Simulation summary

monoclinic HfO2 (P21/c), Sr on Hf's site next to a vacancy of O, on the O site with 3 Hf neighbours at a mean 2.08 Å, net spin 1 μB at charge -1 and 0 μB at charge -2; r2SCAN (remark: such barriers missed their lab check, and real ones can be far lower); ΔEb for electron capture, q = -1 (classical, from potential energy curves along the configuration coordinate): 0.07 eV; Marcus activation energy for electron capture by the defect in charge state -1: 0.07 eV
ordered Hf₀.₅Zr₀.₅O₂ (Pc), tungsten–hydrogen complex (W_Hf–Hᵢ), M_tot = 2 μ_B at q = +1, M_tot = 1 μ_B at q = 0, metastable state at q = +1; HISS (remark: a lower electronic state was found; one vibration describes it poorly; the host also self-traps holes; such barriers missed their lab check, and real ones can be far lower); classical hole capture barrier at charge 0 from the configuration coordinate diagram: 0.27 eV; Marcus activation energy for hole capture by the defect in charge state 0: 0.22 eV